We ran rev-vdW-DF2 on the reaction CH3OH* → CH3* + OH* on Rh(211) precovered with 5.6 Cl per nm² (1.07 nm² cell) (remark: not checked against measurements) and found that its energy change of the surface reaction, each species adsorbed on its own is 0.23 eV.

When the reaction Si-C + HCl → Si-Cl + H-C of one molecule with one Si-C bond in non-crystalline SiOCN with 11 atom % H (represented by Si40O40N18C10H14) (at one 1.98 Å bond picked for a low transition state, with the attacked Si bonded to 3 O and 1 C, and the leaving C to 2 H and 2 Si at angles of 101°, 102° and 140° to the bond) is calculated with PBE0-D3(BJ) on r2SCAN+rVV10 geometries (remark: not checked against measurements; the glass is a bond-switching model; includes a lasting rearrangement of the glass), the initial-state energy (molecule next to the bond) referenced to the free gas and the bare glass is 0.12 eV.

We ran RPBE on a single Ru adatom on one layer of pseudomorphic Ru on Pt(111) (remark: the same calculation in r2SCAN+rVV10 missed its lab check on metal adatoms; the added element's arrangement is assumed) and found that its Eb of the adatom relative to the free atom (negative = bound) is -5.794 eV.

We ran r2SCAN+rVV10 on the reaction Si-O + HCl → Si-Cl + H-O of one molecule with one Si-O bond in amorphous Al2SiO5 (at one 1.63 Å bond picked as typical, with the attacked Si bonded to 4 O, and the leaving O to 2 Si at an angle of 137° to the bond) (remark: this method missed its lab check on reaction energies; a learned potential made the glass; other bonds change too; the search is unsure in glasses with a metal; includes a lasting rearrangement of the glass) and found that its free energy change of the reaction at 25 °C with every gaseous species at 1 bar is 1.86 eV, its free energy change of the reaction at 400 °C with every gaseous species at 1 bar is 2.43 eV and its free energy change of the reaction at 900 °C with every gaseous species at 1 bar is 3.14 eV.

We ran HSE06 on r2SCAN geometries on a Zn atom (bonded to 4 O; 3.40 Å from the defect) at interstitial H (charge -1; as H on metal; nearest metals Zn at 1.7 Å, Ga at 1.8 Å, Zn at 2.2 Å, Zn at 3.0 Å and Zn at 3.1 Å) in amorphous ternary oxide containing gallium and zinc in a mole ratio of 1 to 5 (remark: such values missed their lab check; a learned potential made the glass; usually not the lowest form at this charge) and found that its ⁶⁷Zn C_Q is 27.5 MHz.

We ran transition-state theory with Eckart tunneling on PW6B95-D3(BJ)//ωB97X-D3(BJ) on the gas-phase reaction between MoO2Br2 and SiHCl yielding the insertion product MoO2(SiHBrCl)Br (remark: the same calculation in ωB97M-V missed its lab check on rates; in ωB97M-V at 300 °C it's limited by collisions, so only an upper bound; overstated, as the saddle lies below the reactants; may be far slower at low pressure) and found that its base-10 logarithm of the limiting high-pressure rate constant k∞ in cm³ molecule⁻¹ s⁻¹ at 100 °C is -9.5, its base-10 logarithm of the limiting high-pressure rate constant k∞ in cm³ molecule⁻¹ s⁻¹ at 200 °C is -9.5, its base-10 logarithm of the limiting high-pressure rate constant k∞ in cm³ molecule⁻¹ s⁻¹ at 300 °C is -9.4 and its base-10 logarithm of the limiting high-pressure rate constant k∞ in cm³ molecule⁻¹ s⁻¹ at 400 °C is -9.4.

When a C atom (in CH3O; bonded to 3 H and O) of reacted MeOH (split into CH3O (on Al) and H (on O)) on bare amorphous Al2O3 (coverage 0.90 per nm²) is calculated with r2SCAN ΔSCF on r2SCAN+rVV10 geometries (remark: one small patch, and a learned potential made the glass; other products may be lower), the binding energy Eb of the carbon 1s level with respect to the vacuum level of the surface without adsorbates (calibrated to one measured line) is 291.76 eV.

When manganese incorporated on the gallium sublattice next to calcium incorporated on the gallium sublattice (MnGa–CaGa) in GaN (gallium(III) nitride) (net spin 4 μB at charge -1 and 5 μB at charge -2) is calculated with DD-r2SCAN (remark: the pair isn't bound at some charges; such values missed their lab check), the vertical emission energy for radiative electron capture at charge state -1 is 0.34 eV, the vertical optical transition energy for electron ionization at q = -2 is 1.80 eV, the classical (Franck-Condon) emission energy for radiative hole capture at charge -2 is 1.89 eV and the vertical absorption energy for exciting a valence band electron to the defect at charge -1 is 3.35 eV.